{"formula": "TmOBr", "sg": "P4/nmm, no. 129", "xc": "vdW-DF-cx", "ρ [g/cm3]": 7.57, "signed distance to the hull of all other phases (positive above) [meV per atom]": -97}
{"formula": "Sb2SiS2F6", "sg": "C2", "xc": "r2SCAN+rVV10", "ρ [g/cm3]": 3.68, "signed distance to the hull of all other phases (positive above) [meV per atom]": 55, "cohesive energy per atom [eV per atom]": 4.18}
{"formula": "Zn2I3Cl", "sg": "C2, no. 5", "xc": "r2SCAN+rVV10", "ρ [g/cm3]": 4.47, "signed distance to the hull of all other phases (positive above) [meV per atom]": 17, "cohesive energy per atom [eV per atom]": 2.35}
{"formula": "CaGa2S4", "sg": "Cccm, no. 66", "xc": "r²SCAN", "ρ [g/cm3]": 3.29, "signed distance to the hull of all other phases (positive above) [meV per atom]": 18, "cohesive energy per atom [eV per atom]": 4.10}
{"formula": "double perovskite Ba2YSbO6", "xc": "r2SCAN+rVV10", "ρ [g/cm3]": 6.50, "signed distance to the hull of all other phases (positive above) [meV per atom]": -122, "cohesive energy per atom [eV per atom]": 5.90}
{"formula": "Ge2Sb2Se5", "sg": "P-3m1", "xc": "optB86b-vdW", "ρ [g/cm3]": 5.71, "DOS at the Fermi level [per eV per atom]": 0.127}
{"formula": "Pb2PdMo2Se4", "sg": "P-3m1, no. 164", "xc": "r2SCAN+rVV10", "ρ [g/cm3]": 8.52, "signed distance to the hull of all other phases (positive above) [meV per atom]": 92, "cohesive energy per atom [eV per atom]": 4.22, "DOS at the Fermi level [per eV per atom]": 0.28}
{"formula": "PbZr(AsO4)2", "sg": "C2/m, no. 12", "xc": "r²SCAN", "ρ [g/cm3]": 5.25, "signed distance to the hull of all other phases (positive above) [meV per atom]": 12, "cohesive energy per atom [eV per atom]": 5.06}
{"formula": "TaNbW", "sg": "I4mm, no. 107", "xc": "r²SCAN", "ρ [g/cm3]": 14.71, "signed distance to the hull of all other phases (positive above) [meV per atom]": 21, "cohesive energy per atom [eV per atom]": 7.50, "DOS at the Fermi level [per eV per atom]": 0.95}
{"formula": "Ni3GaTe2", "sg": "P63/mmc, no. 194", "xc": "r2SCAN+rVV10", "ρ [g/cm3]": 7.68, "signed distance to the hull of all other phases (positive above) [meV per atom]": -10, "cohesive energy per atom [eV per atom]": 4.11, "DOS at the Fermi level [per eV per atom]": 0.61}
{"formula": "Sc2ReIn", "sg": "P4/mmm, no. 123", "xc": "r²SCAN", "ρ [g/cm3]": 8.26, "signed distance to the hull of all other phases (positive above) [meV per atom]": 130, "DOS at the Fermi level [per eV per atom]": 0.72}
{"formula": "SnBrF", "sg": "P21, no. 4", "xc": "r2SCAN+rVV10", "ρ [g/cm3]": 5.20, "signed distance to the hull of all other phases (positive above) [meV per atom]": 8, "cohesive energy per atom [eV per atom]": 3.59}
{"formula": "Ra2BaF6", "sg": "P-3m1, no. 164", "xc": "r²SCAN", "ρ [g/cm3]": 6.15, "signed distance to the hull of all other phases (positive above) [meV per atom]": 3, "cohesive energy per atom [eV per atom]": 5.24}
{"formula": "Tl4SnS3", "sg": "I4cm, no. 108", "xc": "r2SCAN+rVV10", "ρ [g/cm3]": 7.96, "signed distance to the hull of all other phases (positive above) [meV per atom]": 48, "cohesive energy per atom [eV per atom]": 3.16, "lab value": "Tl4SnS3 (tetragonal, P4/ncc): density = 7.84 g/cm³"}
{"formula": "Hf6AlPb2", "sg": "P-62m, no. 189", "xc": "r2SCAN+rVV10", "ρ [g/cm3]": 12.80, "signed distance to the hull of all other phases (positive above) [meV per atom]": 10, "cohesive energy per atom [eV per atom]": 5.80, "DOS at the Fermi level [per eV per atom]": 0.48}
{"formula": "Ti3ReB6", "sg": "Amm2, no. 38", "xc": "r²SCAN", "ρ [g/cm3]": 7.22, "signed distance to the hull of all other phases (positive above) [meV per atom]": 50, "cohesive energy per atom [eV per atom]": 6.83, "DOS at the Fermi level [per eV per atom]": 0.30}
{"formula": "NaSr3Bi4I2", "sg": "I4/mmm, no. 139", "xc": "rev-vdW-DF2", "ρ [g/cm3]": 6.78, "signed distance to the hull of all other phases (positive above) [meV per atom]": 58, "DOS at the Fermi level [per eV per atom]": 0.26}
{"formula": "BiOAt", "sg": "R-3m, no. 166", "xc": "r2SCAN+rVV10", "ρ [g/cm3]": 9.12, "signed distance to the hull of all other phases (positive above) [meV per atom]": 126}
{"formula": "Mo5SiP2", "sg": "Fmmm, no. 69", "case": "NSP calculation", "xc": "r²SCAN", "ρ [g/cm3]": 8.48, "cohesive energy per atom [eV per atom]": 5.31, "DOS at the Fermi level [per eV per atom]": 0.894}
{"formula": "TlBC4N4", "sg": "I-4m2", "xc": "r²SCAN", "ρ [g/cm3]": 2.77, "signed distance to the hull of all other phases (positive above) [meV per atom]": 514, "cohesive energy per atom [eV per atom]": 5.56, "lab value": "TlBC4N4 (tetragonal, I41/a): density = 2.895 g/cm³ (calculated from X-ray cell)"}
{"formula": "2H epsilon-GaSe", "xc": "r2SCAN+rVV10", "ρ [g/cm3]": 5.03, "signed distance to the hull of all other phases (positive above) [meV per atom]": -90, "cohesive energy per atom [eV per atom]": 3.54, "lab value": "GaSe (hexagonal): density = 5.03 g/cm³ (300 K)"}
{"formula": "Li2PdPt", "sg": "P63/mmc, no. 194", "xc": "r²SCAN", "ρ [g/cm3]": 9.61, "signed distance to the hull of all other phases (positive above) [meV per atom]": 3, "cohesive energy per atom [eV per atom]": 3.76, "DOS at the Fermi level [per eV per atom]": 0.29}
{"formula": "Zr3SiO8", "sg": "I-42m", "xc": "r²SCAN", "ρ [g/cm3]": 5.53, "cohesive energy per atom [eV per atom]": 7.24}
{"formula": "Ba2AsCl", "sg": "P3m1", "xc": "r2SCAN+rVV10", "ρ [g/cm3]": 4.41, "cohesive energy per atom [eV per atom]": 4.21}
{"formula": "CsCl-type CoAl", "xc": "r²SCAN", "ρ [g/cm3]": 6.28, "lab value": "density = 6.04 g/cm³ (given as specific gravity)"}
{"formula": "YC2", "sg": "C2/m, no. 12", "xc": "r²SCAN", "ρ [g/cm3]": 4.76, "signed distance to the hull of all other phases (positive above) [meV per atom]": 43, "cohesive energy per atom [eV per atom]": 6.82, "DOS at the Fermi level [per eV per atom]": 0.11, "lab value": "YC2 (tetragonal, I4/mmm): density = 4.53 g/cm³, cohesive energy = 6.81 eV per atom (atomization energy from thermochemical data at 298 K)"}
{"formula": "LuMg2SbO6", "sg": "R3, no. 146", "xc": "r²SCAN", "ρ [g/cm3]": 6.39, "signed distance to the hull of all other phases (positive above) [meV per atom]": 13, "cohesive energy per atom [eV per atom]": 5.48}
{"formula": "MgTcB4", "sg": "Immm, no. 71", "xc": "r²SCAN", "ρ [g/cm3]": 5.29, "cohesive energy per atom [eV per atom]": 5.72, "DOS at the Fermi level [per eV per atom]": 0.24}
{"formula": "Li2CeMoN4", "sg": "I-42m, no. 121", "xc": "r²SCAN", "ρ [g/cm3]": 5.37, "cohesive energy per atom [eV per atom]": 4.95}
{"formula": "Hf2Zr2CN3", "sg": "R-3m", "xc": "r²SCAN", "ρ [g/cm3]": 10.18, "signed distance to the hull of all other phases (positive above) [meV per atom]": 49, "cohesive energy per atom [eV per atom]": 7.47, "DOS at the Fermi level [per eV per atom]": 0.29}
{"formula": "K2Pd(OH)6", "sg": "R-3, no. 148", "xc": "r2SCAN+rVV10", "ρ [g/cm3]": 3.28, "signed distance to the hull of all other phases (positive above) [meV per atom]": -32, "cohesive energy per atom [eV per atom]": 3.71, "lab value": "density = 3.18 g/cm³ (X-ray density, X-ray diffraction)"}
{"formula": "PbHfSe3", "sg": "Cmcm, no. 63", "xc": "r²SCAN", "ρ [g/cm3]": 7.89, "signed distance to the hull of all other phases (positive above) [meV per atom]": 49, "cohesive energy per atom [eV per atom]": 4.51}